DFT results

Q: What does LDA give for MnCa2N2 (C2/m) (remark: not the ground state)?
A: The heat of formation is -1.05 eV/atom.

Q: What does LDA give for W2NbSb (P42/mmc)?
A: The heat of formation is 0.14 eV/atom.

Q: What does PET-OMat-S (machine-learned potential) give for Ta2Cu (I4/mmm)?
A: The heat of formation is 0.09 eV/atom.

Task: estimate the PBEsol result for RbAsCl3F (P1).
Answer: heat of formation -1.49 eV/atom

Task: estimate the PBEsol result for Ba2RbSbO (P4/mmm).
Answer: heat of formation -1.47 eV/atom

Task: estimate the PBEsol result for CuCaAs (P63/mmc).
Answer: heat of formation -0.83 eV/atom

Q: What does LDA give for PdRhV6 (Pm-3)?
A: The heat of formation is -0.25 eV/atom.

Task: estimate the PET-OMat-S (machine-learned potential) result for 2H-GaSb.
Answer: heat of formation -0.14 eV/atom
When GaSb (F-43m) is measured, the formation enthalpy is -41.86 kJ/mol (298 K).

Q: What does r2SCAN+SOC give for AuSr2 (Pnnm)?
A: The heat of formation is -0.59 eV/atom.

Q: What does PET-MAD-S 1.6 (machine-learned potential) give for Pb3BaSe4 (Cmmm)?
A: The heat of formation is -1.11 eV/atom.

Q: What does PBEsol give for IrCs4O4 (C2/m)?
A: The heat of formation is -1.22 eV/atom.

Task: estimate the RPA@r2SCAN result for AuPtRhTi (Pmmm).
Answer: heat of formation -0.62 eV/atom

Task: estimate the r2SCAN result for Nb5C2N3 (P-6m2).
Answer: heat of formation -0.94 eV/atom

Q: What does PBEsol give for ZnCdSeTe (Cc)?
A: The heat of formation is -0.49 eV/atom.

Q: What does rev-vdW-DF2 give for SrGe2Te3 (P-3m1)?
A: The heat of formation is -0.63 eV/atom.

Task: estimate the PBEsol result for AlZnMo4C2 (P-6m2).
Answer: heat of formation -0.14 eV/atom